r²SCAN molecular dynamics predicts that one impact of a neutral 25 eV Ar atom on pristine Si(100) in the p(2×2) asymmetric-dimer structure (normally incident, aimed 1.79 Å from a top-layer Si atom and 0.84 Å from one 1.4 Å deep, substrate temperature 0 K, depths relative to the highest substrate atom, negative above it) (remark: one trajectory, not a mean) has an instantaneous depth of the bombarding particle 36.9 fs into the trajectory of 0.26 Å, an instantaneous depth of the bombarding particle 40.2 fs into the trajectory of 0.48 Å, an instantaneous depth of the bombarding particle 78.7 fs into the trajectory of 1.25 Å, an instantaneous depth of the bombarding particle 180.7 fs into the trajectory of 0.26 Å, an instantaneous depth of the bombarding particle 297.7 fs into the trajectory of -1.67 Å and an instantaneous depth of the bombarding particle 378.7 fs into the trajectory of -3.31 Å.
r²SCAN molecular dynamics gives one impact of a neutral 25 eV He atom on clean W(100) (normally incident, aimed 0.77 Å from a top-layer W atom and 1.23 Å from one 1.5 Å deep, substrate temperature 0 K, depths relative to the highest substrate atom, negative above it) (remark: one trajectory, not a mean) an instantaneous depth of the bombarding particle 37.8 fs into the trajectory of -3.35 Å.